Calculated properties

According to DD-PBE0 on HSE06 geometries, a Ni_Zr center in monoclinic zirconium dioxide (charge 0, spin 1, about C1 symmetry, nucleus: Zr with 7 O at 2.05 to 2.28 Å, 3.87 Å from the atom with the most spin) (remark: hardly checked against measurements for such a metal; a lower, rearranged state exists; the isotropic part is numerically unsure by about 3 MHz; the isotropic part lacks core polarization) has a ⁹¹Zr isotropic hyperfine coupling constant of 4.47 MHz.